Computed values

Fr2Li11Bi3Te2 (R3m, No. 160)
functional: r²SCAN+D4
magnetic moment: 0.0 μB/atom

Sr11P6O2 (C2, No. 5)
functional: r²SCAN
calculated Eg: 1.4 eV

LaYPd6 (P4/mmm, No. 123), helium at an interstitial site
functional: r²SCAN
E_bind (single He interstitial): -2.73 eV
effective volume of one added helium atom: 8.4 Å^3
ΔM_tot of the cell on adding one He atom: 0.00 μ_B

SrHfTeO6 (P312)
functional: HSE
calculated smallest direct gap: 4.75 eV

Ta3WSi4As4 (P4mm)
functional: DFT-LDA
magnetic moment: 0.0 μB/atom

Ag2BeSiO4 (Pc, No. 7)
functional: r²SCAN
enthalpy of formation: -1.9 eV per atom

InOF (Pmmn, No. 59), substitutional zinc on the indium site
functional: the study of a defect (r²SCAN+rVV10, against HSE06's band edges, with one trapped carrier's self-interaction removed)
dopant E_form (mid-gap Fermi level): 1.46 eV

CsHfReN4 (P63), (11-20) surface
functional: r²SCAN+rVV10
IP: 4.6 eV

Cs4MgSe3 (P-1, No. 2)
functional: HSE
calculated Eg: 3.1 eV

Os2BeSi2 (I4/mmm, No. 139)
functional: GGA-PBEsol
G-modulus: 149 GPa
modulus of elasticity: 373 GPa

SnSe (Cmc2_1, No. 36)
functional: HSE06+D3
enthalpy of formation: -0.5 eV per atom
expt.: SnSe (Pnma): formation enthalpy -88.7 kJ/mol

Mg63Zn8SiN48 (P3, No. 143)
functional: r²SCAN
volume per atom: 12 Å3/atom

LiCdGaS3 (Pnnm, No. 58)
functional: r²SCAN+rVV10
volume per atom: 21 Å3/atom

GaAsSe (P3m1, No. 156)
functional: r²SCAN
calculated Eg: 1.0 eV

Dy2O2(CN2) (P-3m1, No. 164)
functional: DD-r²SCANH
remark: 4f levels left out
calculated Eg: 6.2 eV

TiSi2O6 (C2/m, No. 12)
functional: HSE
calculated smallest direct gap: 5.02 eV